Computed values

Q: What does rev-vdW-DF2//r²SCAN+rVV10 give for the removal of one surface atom as ZnCl2(g) on initially bare amorphous InGaZnO4, after adsorbing 12.0 HCl per nm² (1.16 nm² cell) (remark: not checked against measurements; a rebuilt layer, which a real surface needn't reach; an upper bound; one patch of a glass that a learned potential made)?
A: The removal energy (at the easiest site found, with any ligands taken from the surface) is 1.52 eV.

Task: estimate the ωB97M-V//r²SCAN+rVV10 result for trimethyl(pyrrolidino)silane adsorbed on dried amorphous SiO2, with strained, exposed Si and 1.4 free OH per nm² (molecular adsorption, coverage 0.69 nm⁻²) (remark: the same calculation in r2SCAN+rVV10 missed its lab check; one small patch, and a learned potential made the glass; the surface is metastable, as it has a lower form).
Answer: adsorption energy (negative if bound) -2.00 eV